Simulation summary

With r²SCAN, we obtain for CrB-type YSi an absorption of a small sphere in water (400 to 700 nm) of 12 μm²/μm³ and an absorption of a small sphere in water (700 to 1350 nm) of 7.4 μm²/μm³.